First-principles data

At the optB88-vdW level, a B substitutional on C in Y2CN2O2 in P63/mmc (substituted fraction x = 1/6) (remark: doubtful: it includes the strain energy of another functional's geometry) shows a substitutional energy of 0.45 eV.

At the LDA level, Pb substituting for Sn in MgCu4Sn in F-43m (1 in 4) (remark: doubtful: it includes the strain energy of another functional's geometry) shows a substitutional energy of 0.63 eV.

According to PBEsol, Au substituting for Zn (site 3 of 5) in CdZn5Se3Te3 in Cm (1 in 15) has a substitutional energy of 1.81 eV.

According to PBEsol, a Te substitutional on Se in lead diselenide in Pa-3 (substituted fraction x = 1/16) has a substitutional energy of 0.23 eV.